Calculated properties

- TiMoCoAl (space group Pmmm), +1.5% biaxial strain in the (010) plane: GGA-PBE density of states N(E) averaged over approximately E<sub>F</sub> ± 0.2 eV 1.129 states/eV per atom, ⟨v<sub>F</sub>⟩ 2.926 10⁵ m/s, E<sub>strained</sub> − E<sub>unstrained</sub> 5.169 meV atom⁻¹, average in-plane stress (σ<sub>xx</sub> + σ<sub>yy</sub>)/2 (tensile > 0) 4.017 GPa
- Ga<sub>2</sub>In<sub>2</sub>SSe<sub>3</sub> (space group P3m1, trigonal): PBE+D3(BJ) enthalpy of formation -0.53 eV/atom
- columbite-type O<sub>2</sub>Sn: DFT-LDA (remark: doubtful) hole conductivity effective mass (directional harmonic mean) 2.249 mₑ
- WTi2VO8 (space group Pm): GGA-PBEsol a-axis length 4.652 Å, b 2.888 Å, lattice constant c 9.320 Å, density 6.081 g/cc, average nearest-neighbor distance 1.921 Å, lattice angle β of the conventional cell 90.68 °
- Si<sub>4</sub>TaTi<sub>2</sub>Zr (space group Pm, monoclinic): PET-OMat-S (machine-learned potential) atomic volume 15.7 Å³/atom
- O<sub>3</sub>ScY (space group P3m1, trigonal): GGA-PBE (remark: doubtful: it includes the strain energy of another functional's geometry) enthalpy of formation -3.46 eV/atom
- MoS<sub>4</sub>W (space group P-6m2, hexagonal), +2% equibiaxial strain in (0001): DFT-LDA E<sub>strained</sub> − E<sub>unstrained</sub> 12.28 meV atom⁻¹, average in-plane stress (σ<sub>xx</sub> + σ<sub>yy</sub>)/2 (tensile > 0) 5.752 GPa
- CGeSiSn (space group Pmm2, orthorhombic): GGA-PBEsol d<sub>max</sub> from C to its first coordination shell 1.874 Å